Calculated properties

crystal, space group, functional, elastic Debye temperature θ_D [K], experiment
Pb3Ge5, Amm2, DFT-HSE06, 208.7, -
Cu2STe, P-4m2, DFT-HSE06, 203.6, -
Rb2As2Cl3F5, P1, DFT-r2SCAN, 101.8, -
ZrTaSi2, P21/m, DFT-PBEsol, 453.3, -
GaSiP, R3m, DFT-r2SCAN, 503.8, -
NbIn2, P4/mmm, DFT-PBEsol, 230.0, -
Mo2B, P-31m, DFT-HSE06, 581.2, "Mo2B (I4/mcm): Debye temperature 478 K (calorimetric, low-temperature specific heat)"
MoP2, C2/m, DFT-r2SCAN, 617.6, -
Al2B3N5, Imm2, PET-OMAD-S (machine-learned potential), 1250, -
K2BaSrSb2, P-4m2, DFT-PBEsol, 163.9, -
Na3LiTe2, P-4m2, BEEF-vdW, 202.5, -
YAgSe2, C2/m, PET-OMAD-S (machine-learned potential), 205.0, -
Rb2Sb2STeSe2, P1, PET-OMAD-S (machine-learned potential), 120.0, -
WPt2Ni, I4/mmm, DFT-PBEsol, 362.6, -
K2H2Te, C2/c, DFT-PBEsol, 158.9, -
Li2ZnSc2Se4S, Cm, DFT-PBEsol, 194.6, -
MgZn3Te3Se, Amm2, SevenNet-l3i5 (machine-learned potential), 208.9, -
Mg2SeTe, R-3m, DFT-PBEsol, 331.3, -
θ-tantalum nitride, -, DFT-r2SCAN, 616.1, -
Ba2CaRuSe6, I4/m, DFT-r2SCAN, 223.4, -
RbAlPH, P63mc, DFT (LDA), 373.0, -
HfTiC2, Pmmn, DFT-PBEsol, 648.8, -
ZrNb2C2, Immm, DFT-PBEsol, 595.0, -
CaF2, Pnma, DFT-r2SCAN, 464.4, "CaF2 (fluorite, Fm-3m): Debye temperature 474 K (calorimetric)"